{"formula": "Ta2W3S8Se2", "sg": "P1", "xc": "rev-vdW-DF2", "electronic density of states near the Fermi level (within about 0.4 eV) [states/eV per atom]": 0.250}
{"formula": "BaCoSe2O8", "sg": "R-3", "case": "S replacing O (S_O) (4-fold site), 1/24 substitution", "xc": "r2SCAN+rVV10", "calculated max. energy gap near EF [eV]": 1.788, "calculated HOMO-LUMO gap [eV]": 1.788}
{"formula": "Ba2CoAgN", "sg": "P4/mmm", "case": "B replacing N (B_N), 1/6 substitution", "xc": "DFT (PBEsol)", "energy of substitution [eV]": 3.04}
{"formula": "TaCoRu", "sg": "Imma", "xc": "PET-OMat-S (machine-learned potential)", "θD from the mean sound velocity [K]": 355.2}
{"formula": "MgY2Pd3Al4", "sg": "P-4m2", "xc": "DFT (PBEsol)", "electronic density of states near the Fermi level (within about 0.4 eV) [states/eV per atom]": 0.594}
{"formula": "RuPdZnGa", "sg": "F-43m", "case": "(110) face, 8.5 Å thin film", "xc": "DFT (PBEsol)", "electronic density of states near the Fermi level (within about 0.2 eV) [states/eV per atom]": 0.568}
{"formula": "WAl5", "sg": "P6_322", "xc": "AM05", "electronic density of states near the Fermi level (within about 0.4 eV) [states/eV per atom]": 0.193}
{"formula": "NbNi9Si2", "sg": "P4/mmm", "xc": "DFT (PBEsol)", "electronic density of states near the Fermi level (within about 0.4 eV) [states/eV per atom]": 0.520}